Calculated properties

* CsErO2 (P6_3/mmc, no. 194): PBEsol, with HSE06's band energies weighted hole mobility μ(m*_DOS/m_e)^(3/2) 20 cm²/(V s), in-plane hole mobility (ab plane of a tetragonal, trigonal or hexagonal crystal) 6 cm²/(V s)